Computed values

| Crystal | Symmetry | Theory | m$_{e}$* [mₑ] |
|---|---|---|---|
| Ca$_{2}$MgTeO$_{6}$ | No. 12 | DFT-PBEsol | 0.52 |